Simulation summary

GGA-PBEsol gives the band of the rock of CH3 bonded to C (the 2nd highest in wavenumber of 4 such; one mode per cell) at the reacting site before the step O-AlMe(OiPr)* + H2O → O-Al(OH)(OiPr)* + CH4 (earlier: AlMe2(OiPr) monomer binds at O-H and loses Me as CH4) on amorphous InGaZnO4 slab bearing 6.9 OH per square nanometer of surface (slab model with a cell area of 1.2 nm²) (remark: not checked against measurements; one small patch, and a learned potential made the glass) an infrared intensity per cell for polarization perpendicular to the surface of 23 km/mol.